Simulation summary

Calculations on C10H6Br4Cl2HgN2 (P-4b2) with r2SCAN+rVV10 yield a theoretical VBM–CBM gap of 3.23 eV. Calculations on Cl2F4HfK2 (C2/m, no. 12) with HSE06 yield a theoretical VBM–CBM gap of 7.36 eV. Calculations on PdMo(NH3)4O4 (I41/amd) with HSE06 yield a theoretical VBM–CBM gap of 5.06 eV. Calculations on BiOF (bismuth oxyfluoride) (Pnma, no. 62) with HSE06 yield a theoretical VBM–CBM gap of 4.39 eV. Experimentally, BiOF (P4/nmm) has a band gap of 3.6 eV (approximate value). Calculations on IO8PaS2 (P-3m1, no. 164) with HSE06 yield a theoretical VBM–CBM gap of 1.72 eV. Calculations on NiPPr (P63/mmc, no. 194) with r2SCAN (remark: 4f levels left out) yield a theoretical VBM–CBM gap of 0.00 eV. With HSE06, we obtain for As2CaNiO7 (P21/c, no. 14) a theoretical VBM–CBM gap of 4.78 eV. With r2SCAN, we obtain for Na2NiRh2S6 (C2/m, no. 12) a theoretical VBM–CBM gap of 0.72 eV.